DFT results

| Crystal | System | Theory | Remark | Result |
|---|---|---|---|---|
| a-GaZnO (Ga:Zn = 2:1) | Zn atom (neighbours O at 2.07, 2.08, 2.08 and 2.20 Å; H at 1.83 Å; nearest metal Zn at 3.10 Å; 1.72 Å from the defect) at an O vacancy holding one H (charge 0; as H on metal; the missing O was bonded to 2 Ga and 1 Zn; nearest metals Zn at 1.7 Å, Ga at 2.1 Å, Ga at 2.5 Å, Ga at 3.0 Å and Ga at 3.2 Å) | LAK on r²SCAN geometries | a learned potential made the glass; it may ionize in a larger cell; this form is never the stable one in HSE06 | spin-up minus spin-down s-electron count in the atomic PAW sphere 0.021 electrons; p component of the local spin magnetization in the PAW sphere 0.012 electrons; d-projected spin population within the atomic PAW sphere 0.004 electrons |
| amorphous InGaZnO<sub>4</sub> | In atom (neighbours O at 2.07, 2.10, 2.17, 2.17 and 2.18 Å; nearest metal Ga at 3.02 Å; 4.96 Å from the defect) at an O vacancy holding one H (charge 0; as H on metal; the missing O was bonded to 3 In and 1 Zn; nearest metals Zn at 1.8 Å, In at 2.2 Å, In at 2.4 Å, In at 2.4 Å and Ga at 3.7 Å) | LAK on r²SCAN geometries | a learned potential made the glass; it may ionize in a larger cell; this form is never the stable one in HSE06 | spin-up minus spin-down s-electron count in the atomic PAW sphere 0.003 electrons; p component of the local spin magnetization in the PAW sphere 0.003 electrons; d-projected spin population within the atomic PAW sphere 0.001 electrons |
| a-InGaZnO (In:Ga:Zn = 1:2:1) | Ga atom (neighbours O at 1.83, 1.88 and 1.94 Å; nearest metal Zn at 2.96 Å; 1.9 Å from the defect) with the most spin in its sphere at an O vacancy (charge +1; the missing O was bonded to 3 Ga; nearest metals Ga at 1.8 Å, Ga at 1.9 Å, Ga at 2.2 Å, Zn at 2.8 Å and Ga at 3.5 Å) | LAK on r²SCAN geometries | a learned potential made the glass; this form is never the stable one in HSE06 | spin-up minus spin-down s-electron count in the atomic PAW sphere 0.139 electrons; p component of the local spin magnetization in the PAW sphere 0.125 electrons; d-projected spin population within the atomic PAW sphere 0.005 electrons |
| amorphous In-Ga-Zn oxide (In:Ga:Zn = 1:4:1) | H atom (neighbours Ga at 1.57 Å (which has 4 O); nearest O at 2.48 and 2.48 Å) at an O vacancy with one H 2.3 Å away (charge 0; as H on metal; the missing O was bonded to 1 In and 2 Ga; the metals nearest to the vacant site are Ga at 1.7 Å, Ga at 2.0 Å, In at 2.2 Å, Zn at 3.1 Å and Ga at 3.2 Å) | HSE06 on r²SCAN geometries | a learned potential made the glass; this form is never the stable one in HSE06 | spin-up minus spin-down s-electron count in the atomic PAW sphere 0.030 electrons |
| amorphous In-Ga-Zn oxide (In:Ga:Zn = 3:1:2) | O atom (neighbours Ga at 1.90 Å (which has 4 O), Zn at 1.94 Å (4 O), Ga at 2.13 Å (5 O), Ga at 2.30 Å (4 O); 2.84 Å from the defect) at an O vacancy with one H 2.7 Å away (charge 0; as H on metal; the missing O was bonded to 1 In, 1 Ga and 2 Zn; the metals nearest to the vacant site are Ga at 1.7 Å, In at 2.0 Å, Zn at 2.8 Å, Zn at 3.0 Å and Zn at 3.0 Å) | LAK on r²SCAN geometries | a learned potential made the glass; it may ionize in a larger cell; this form is never the stable one in HSE06 | spin-up minus spin-down s-electron count in the atomic PAW sphere 0.004 electrons; p component of the local spin magnetization in the PAW sphere 0.058 electrons |
| a-InGaZnO (In:Ga:Zn = 2:1:2) | Zn atom (neighbours O at 1.90, 1.92 and 1.95 Å; nearest metal Ga at 2.88 Å; 1.6 Å from the defect) at an O vacancy with one H 3.8 Å away (charge 0; as H on metal; the missing O was bonded to 2 In and 1 Zn; the metals nearest to the vacant site are Zn at 1.6 Å, Ga at 1.8 Å, Zn at 2.2 Å, Zn at 3.1 Å and In at 3.1 Å) | LAK on r²SCAN geometries | a learned potential made the glass; this form is never the stable one in HSE06 | spin-up minus spin-down s-electron count in the atomic PAW sphere 0.021 electrons; p component of the local spin magnetization in the PAW sphere 0.039 electrons; d-projected spin population within the atomic PAW sphere 0.018 electrons |
| a-InGaO (In:Ga = 1:1) | H atom (neighbours Ga at 1.64 Å (which has 4 O), In at 2.14 Å (5 O); nearest O at 2.49 and 2.56 Å) at an O vacancy with one H 3.2 Å away (charge 0; as H on metal; the missing O was bonded to 1 In and 2 Ga; the metals nearest to the vacant site are In at 1.6 Å, Ga at 2.0 Å, Ga at 2.7 Å, Ga at 3.5 Å and In at 3.7 Å) | DFT-r2SCAN | a learned potential made the glass; this form is never the stable one in HSE06 | spin-up minus spin-down s-electron count in the atomic PAW sphere 0.004 electrons |
| a-InZnO (In:Zn = 1:5) | Zn atom (neighbours O at 1.95, 2.01, 2.04 and 2.05 Å; nearest metal Zn at 2.78 Å; 2.26 Å from the defect) at an O vacancy with one H 2.7 Å away (charge 0; as H on metal; the missing O was bonded to 1 In and 2 Zn; the metals nearest to the vacant site are In at 1.7 Å, Zn at 2.2 Å, Zn at 2.5 Å, Zn at 2.6 Å and Zn at 3.1 Å) | LAK on r²SCAN geometries | a learned potential made the glass; this form is never the stable one in HSE06 | spin-up minus spin-down s-electron count in the atomic PAW sphere -0.001 electrons; p component of the local spin magnetization in the PAW sphere -0.001 electrons; d-projected spin population within the atomic PAW sphere 0.002 electrons |
| a-GaZnO (Ga:Zn = 1:5) | Zn atom (neighbours O at 1.91, 1.92 and 1.98 Å; nearest metal Zn at 2.60 Å; 1.93 Å from the defect) at an O vacancy holding one H (charge 0; as H on metal; the missing O was bonded to 4 Zn; nearest metals Zn at 1.9 Å, Zn at 1.9 Å, Zn at 2.2 Å, Zn at 2.7 Å and Zn at 2.9 Å) | LAK on r²SCAN geometries | a learned potential made the glass; it may ionize in a larger cell; this form is never the stable one in HSE06 | spin-up minus spin-down s-electron count in the atomic PAW sphere 0.050 electrons; p component of the local spin magnetization in the PAW sphere 0.050 electrons; d-projected spin population within the atomic PAW sphere 0.011 electrons |
| amorphous In-Ga oxide (In:Ga = 1:2) | In atom (neighbours O at 2.06, 2.12, 2.13 and 2.31 Å; nearest metal Ga at 3.11 Å; 2.02 Å from the defect) with the most spin in its sphere at an O vacancy (charge +1; the missing O was bonded to 1 In and 2 Ga; nearest metals Ga at 2.0 Å, In at 2.0 Å, Ga at 2.5 Å, Ga at 3.0 Å and Ga at 3.4 Å) | LAK on r²SCAN geometries | a learned potential made the glass; this form is never the stable one in HSE06 | spin-up minus spin-down s-electron count in the atomic PAW sphere 0.113 electrons; p component of the local spin magnetization in the PAW sphere 0.086 electrons; d-projected spin population within the atomic PAW sphere 0.006 electrons |
| a-InGaZnO (In:Ga:Zn = 5:1:3) | In atom (neighbours O at 2.04, 2.09, 2.10, 2.15 and 2.15 Å; nearest metal In at 3.08 Å; 2.69 Å from the defect) at an O vacancy with one H 2.3 Å away (charge 0; as H on metal; the missing O was bonded to 3 In and 1 Zn; the metals nearest to the vacant site are In at 1.9 Å, In at 2.0 Å, In at 2.7 Å, Zn at 2.7 Å and In at 3.4 Å) | DFT-r2SCAN | a learned potential made the glass; the structure isn't a minimum in HSE06; this form is never the stable one in HSE06 | spin-up minus spin-down s-electron count in the atomic PAW sphere -0.001 electrons; p component of the local spin magnetization in the PAW sphere -0.001 electrons; d-projected spin population within the atomic PAW sphere 0.001 electrons |
| a-InGaZnO (In:Ga:Zn = 5:1:6) | In atom (neighbours O at 2.06, 2.07, 2.11, 2.16 and 2.33 Å; nearest metal In at 3.02 Å; 4.61 Å from the defect) at an O vacancy holding one H (charge 0; as H on metal; the missing O was bonded to 1 In, 1 Ga and 1 Zn; nearest metals Zn at 1.7 Å, Ga at 1.8 Å, In at 2.3 Å, Zn at 3.4 Å and Zn at 3.5 Å) | HSE06 on r²SCAN geometries | a learned potential made the glass; it may ionize in a larger cell; this form is never the stable one in HSE06 | spin-up minus spin-down s-electron count in the atomic PAW sphere 0.002 electrons; p component of the local spin magnetization in the PAW sphere 0.000 electrons; d-projected spin population within the atomic PAW sphere 0.000 electrons |